P diffusion in fcc Ir along the Σ3 (112) symmetric tilt grain boundary with tilt axis [1-10] / PBEsol (remark: the same calculation in r2SCAN missed its lab check) / activation energy for diffusion along [1-10] (including any defect formation energy): 1.22 eV / activation energy for diffusion along [11-1] (including any defect formation energy): 2.89 eV / activation energy in the easiest direction minus the bulk value: -1.37 eV / Q_gb − Q_v + E_seg (minimum over directions, E_seg < 0 for segregation): -2.60 eV
Mn diffusion along the Σ5 twist grain boundary on the (001) plane of fcc Cu / RPBE (remark: the same calculation in r2SCAN missed its lab check; may depend on the cell's width) / activation energy for diffusion along [-130] (including any defect formation energy): 0.84 eV / activation energy in the easiest direction minus the bulk value: -0.85 eV / Q_gb − Q_v + E_seg (minimum over directions, E_seg < 0 for segregation): -0.99 eV
Mg diffusion along the Σ5 (210)[001] symmetric tilt grain boundary in fcc Rh / RPBE (remark: the same calculation in r2SCAN missed its lab check) / activation energy for diffusion along [001] (including any defect formation energy): 2.11 eV / activation energy for diffusion along [1-20] (including any defect formation energy): 2.38 eV / activation energy in the easiest direction minus the bulk value: -1.20 eV / Q_gb − Q_v + E_seg (minimum over directions, E_seg < 0 for segregation): -1.67 eV
O diffusion along the coincidence interface of Mo(110) with N-terminated WC-type TaN(0001), matched at 15:14 surface cells, rotated by 0.4°, TaN strained by 1.4% and -0.7% / RPBE (remark: the same calculation in r2SCAN missed its lab check; an idealized interface; metastable, as the host can rebuild around the defect) / activation energy for diffusion along [-111] (including any defect formation energy): 2.00 eV / activation energy for diffusion along [1-12] (including any defect formation energy): 1.66 eV
Ti diffusion along the coincidence interface of Cu(111) with two sheets of graphene, 12:13 coincidence cell, 16.1° rotation, graphene strained -1.5% and -1.5% / rev-vdW-DF2 (remark: the same calculation in r2SCAN missed its lab check; an idealized interface) / activation energy for diffusion along [-101] (including any defect formation energy): 1.24 eV / activation energy for diffusion along [1-21] (including any defect formation energy): 1.24 eV / activation energy in the easiest direction minus the bulk value: -0.53 eV / Q_gb − Q_v + E_seg (minimum over directions, E_seg < 0 for segregation): -0.46 eV
Ti diffusion along the symmetric tilt grain boundary of hcp Ru with boundary plane (10-13) and tilt axis [1-210] / RPBE (remark: the same calculation in r2SCAN missed its lab check) / activation energy for diffusion along [1-210] (including any defect formation energy): 3.02 eV / activation energy for diffusion along [30-3-2] (including any defect formation energy): 4.51 eV / activation energy in the easiest direction minus the bulk value: -1.71 eV / Q_gb − Q_v + E_seg (minimum over directions, E_seg < 0 for segregation): -2.12 eV
W self-diffusion along the Σ11 (332)[1-10] symmetric tilt grain boundary in bcc W / PBEsol (remark: the same calculation in r2SCAN missed its lab check) / activation energy for diffusion along [1-10] (including any defect formation energy): 3.50 eV / activation energy for diffusion along [11-3] (including any defect formation energy): 3.29 eV / activation energy in the easiest direction minus the bulk value: -1.86 eV
C migration in bulk Mo / PBEsol (remark: the same calculation in r2SCAN missed its lab check) / sum of migration energy and any defect formation energy: 1.33 eV